First-principles data

At the GGA-PBEsol level, Al6P5As [P3m1] (+1% biaxial strain in the (0001) plane) shows a softest optical mode frequency at q = 0 (negative if unstable) of 55.60 cm^-1 and an average ε∞ of 8.554.
According to GGA-PBEsol, Pd2GeSi [P21/m] has a mean distance between the palladium site and the 10 closest atoms of 2.692 angstrom.
At the RPBE+D4 level, AlN (aluminum nitride) (+2.4% shear strain between [0001] and [1-100]) shows an energy relative to the unstrained structure of 2.074 meV/atom and a stress in shear of 2.681 GPa.
At the optB88-vdW level, RuCoNi2 [F-43m] (on the lattice of FeCoNi2) shows a N(E) within ~0.2 eV of EF of 1.630 states/eV per atom, a mean magnitude of the group velocity on the Fermi surface of 1.645 10⁵ m/s, a spin polarization P close to the Fermi level of 8.86 % and a highest spin moment of any atom of 1.547 Bohr magnetons.
According to HSE, Li2Mn3TaO8 [C2/m] has a highest spin moment of any atom of 3.771 Bohr magnetons.
According to GGA-PBEsol, fcc magnesium has a N(E) within ~0.2 eV of EF of 0.464 states/eV per atom, a mean magnitude of the group velocity on the Fermi surface of 11.45 10⁵ m/s, a Hill shear modulus of 15.86 GPa, an E_VRH of 41.65 GPa, a second-order elastic constant C11 of 47.44 GPa and a second-order elastic constant C12 of 31.99 GPa. In experiments on Mg (P63/mmc), the Young's modulus is 44.7 GPa (isotropic). In experiments on Mg (hcp, P63/mmc), the shear modulus is 17 GPa.
At the Stillinger-Weber (force field) level, wurtzite CdS [P63mc] (+1% uniaxial strain along [11-20]) shows an energy relative to the unstrained structure of 0.800 meV/atom and a uniaxial normal stress (compression negative) of 1.028 GPa.
According to GGA-PBEsol, Sc2GaAlO6 [Cm] has a mean distance between the scandium site and the 6 closest atoms of 2.113 angstrom.